Computed values

formula  system  theory  remark  shortest edge of the pseudocubic cell [Å]  middle edge of the pseudocubic cell [Å]  longest edge of the pseudocubic cell [Å]
Eu:ZrO2 in the antipolar Pbca phase, 6.25 cation% Eu, with compensating V_O on 1.56% of O sites  no applied stress, one SQS realization with cell contents Zr30Eu2O63  r²SCAN  not checked against measurements  5.067  5.132  5.288